Calculated properties

1. CoSi2 (cobalt disilicide) [Fm-3m], free-standing (111) slab, 1.23 nm thick,, 12 atomic planes, both surfaces ending in Si 0.77 Å above the adjacent Co plane as cut, ordered Cl overlayer adsorbed on the upper surface at a coverage of 8.2 atoms nm⁻²: DFT-r2SCAN (remark: not checked against measurements) chlorine adsorption energy ΔE_ads per adatom (referenced to ½ Cl2, negative if favorable, without zero-point correction) -1.96 eV